Calculated properties

crystal, symmetry, method, calculated VBM–CBM gap [eV]
TiSeTe, P3m1, mBEEF, 0.00